hexagonal ZrTe in P-6m2, #187 | DFT-PBEsol | N(E) within ~0.2 eV of E<sub>F</sub> 0.144 states/eV per atom | average electron speed at the Fermi level 2.691 10⁵ m/s
monoclinic Y<sub>3</sub>LuB<sub>4</sub> in Cm, #8 | r2SCAN+D3(BJ) | N(E) within ~0.4 eV of E<sub>F</sub> 0.589 states/eV per atom | enthalpy of mixing ΔH<sub>mix</sub> from the Cmcm end members YB and LuB 4.308 meV per atom